DFT results

Ga4 Mg3 O9 (P-1)
functional: HSE06
calculated energy gap: 4.13 eV